We ran DFT-LDA on Cs₂SnF₂Br₄ (C2/m) and found that its calculated E_g^dir is 2.329 eV.
We ran DFT (PBEsol) on TiTaRe2Mo2 (Imm2) (at 5 GPa) and found that its cell volume per atom is 16.0 A^3/atom.
We ran DFT (PBEsol) on CsAlS₂ (C2/c) and found that its harmonic mean of the directional hole effective masses is 1.820 mₑ.
We ran DFT (r2SCAN) on ordered CuGa₀.₅Al₀.₅O₂ (P3̄m1) ((0001)-plane biaxial strain: +1.6%) and found that its cell volume per atom is 10.7 A^3/atom.
When C6H18Cr2N12 (R-3) (-0.8% uniaxial strain along [1-100]) is calculated with DFT (r2SCAN), the largest on-site spin moment is 2.698 μB.
We ran DFT (r2SCAN) on V₂MoCrN₄ (P6̄m2) and found that its mass density is 7.207 g/cm³, its mean distance to the closest neighbouring atom is 2.067 angstrom, its cell length a is 2.768 angstrom, its c is 10.62 angstrom and its average distance from the V site to its 6 nearest neighbors is 2.073 angstrom.
We ran DFT (r2SCAN) on Ta₂CrFe (Fm3̄m) and found that its electronic DOS in a window of about ±0.4 eV centered on the Fermi energy is 0.445 states/eV per atom.
We ran DFT (PBEsol) on Ce₂CuRuSi₂ (P4̄m2) ((001)-plane biaxial strain: -1.5%) and found that its cell volume per atom is 18.2 A^3/atom.
When Ta₈GaP₃ (P422) is calculated with SevenNet-l3i5 (machine-learned potential), the single-crystal elastic constant C44 is 90.41 GPa, the ν_VRH is 0.345, the longitudinal sound velocity v_l (polycrystalline) is 4.646 km/s, the transverse elastic wave velocity in the polycrystal is 2.262 km/s and the Θ_D (elastic) is 300.0 K.
We ran DFT-LDA on In₃GeBi (P2₁/m) (remark: doubtful: it includes the strain energy of another functional's geometry) and found that its formation energy is 0.09 eV atom⁻¹.
When ZrMoSn₂S₈ (C2/m) (uniaxial [100] strain of +1.2%) is calculated with GAM, the electronic DOS in a window of about ±0.4 eV centered on the Fermi energy is 0.469 states/eV per atom.
We ran DFT (r2SCAN) on InCrO2 (C2/m) and found that its cell length a is 5.150 angstrom, its cell parameter along the b axis is 3.003 angstrom, its c is 6.756 angstrom, its mass density is 6.528 g/cm³, its mean distance to the closest neighbouring atom is 2.065 angstrom and its conventional unit cell angle β is 104.5 deg.
When Cu3Se2 (R32) (at 12 GPa) is calculated with HISS, the calculated band gap E_g is 0.00 eV.
We ran PET-OMat-S (machine-learned potential) on TiMoP₂ (P6₃/mmc) (remark: without LO-TO splitting) and found that its highest phonon wavenumber at q = 0 (without LO–TO splitting) is 419 cm-1.
When Na₃VTe₄ (I4̄3m) is calculated with GW (G0W0 from r2SCAN), the calculated E_g^dir is 1.111 eV.
When W₅MoN₆ (P3m1) ((0001)-plane biaxial strain: +1%) is calculated with r2SCAN+SOC, the calculated band gap E_g is 0.00 eV.
When Y5ScGa2O2 (Amm2) (+3% shear strain between [010] and [100]) is calculated with DFT (r2SCAN), the electronic DOS in a window of about ±0.2 eV centered on the Fermi energy is 0.686 states/eV per atom, the elastic strain energy is 3.178 meV/atom and the shear stress is 1.664 GPa.
When Ta₂MoO₈ (Cmm2) (shear strain of +2.25% between the [010] and [001] directions) is calculated with SCAN, the shear stress is 0.998 GPa.
When LiNO₃ (R3̄c) (uniaxial ε_[11̄00] = +1.5%, ε_⊥ = 0) is calculated with HSE06@PBE, the calculated E_g^dir is 5.574 eV.
When C₈H₁₆N₂O₈S₂ (P1̄) (uniaxial [001] strain of -0.5%) is calculated with r2SCAN+D3(BJ), the calculated E_g^dir is 3.716 eV.
When Ba₂Pd₂TeSeO₁₂ (C2) is calculated with hybrid DFT (HSE06), the cell volume per atom is 14.6 A^3/atom.
When MgPdO₃ (P6₃/mmc) is calculated with DFT (PBEsol), the lowest optical phonon frequency at Γ (imaginary shown as negative) is -129.8 cm-1, the mean electronic dielectric constant ε_∞ is 4.317 and the n_∞ (orientational average) is 2.078.
When Rb3SbF6 (R3) (+2% biaxial strain in the (0001) plane) is calculated with hybrid DFT (HSE06), the cell volume per atom is 21.9 A^3/atom.
We ran hybrid DFT (HSE06) on Pb₂Zn₅S₇ (R3m) and found that its cell volume per atom is 23.3 A^3/atom.
We ran LAK on Zr₃CN₂ (P6₃/mmc) and found that its electronic DOS in a window of about ±0.4 eV centered on the Fermi energy is 0.250 states/eV per atom.
When MgNi2O3 (C2/m) is calculated with hybrid DFT (HSE06), the largest on-site spin moment is 1.738 μB.
We ran DFT (r2SCAN) on SrMn₂N₃ (Cmcm) and found that its electronic DOS in a window of about ±0.4 eV centered on the Fermi energy is 0.535 states/eV per atom.
When Ca₂Ni₄AgAs₃ (P4̄m2) is calculated with DFT (PBEsol), the calculated band gap E_g is 0.00 eV.
We ran MACE-MPA-0 (machine-learned potential) on Ta₅Ru (C2/m) ((001)-plane biaxial strain: -0.5%) and found that its elastic strain energy is 1.029 meV/atom and its average in-plane normal stress (+ tensile, − compressive) is -1.923 GPa.
We ran DFT-LDA on RhIn₃ (Cmcm) (at 4 GPa) (remark: doubtful: it includes the strain energy of another functional's geometry) and found that its ΔH relative to P42/mnm is -22.76 meV/atom.
We ran DFT-LDA on Mn₃Pt (Pm3̄n) (uud spin arrangement) and found that its total magnetic moment per atom is 0.25 Bohr magnetons per atom.
When CaH₂S₂ (P3̄m1) is calculated with rVV10, the Hill-averaged shear modulus G_H is 10.38 GPa, the modulus of elasticity (Hill average) is 26.78 GPa, the single-crystal elastic constant C11 is 43.54 GPa, the single-crystal elastic constant C12 is 23.69 GPa and the single-crystal elastic constant C13 is 10.65 GPa.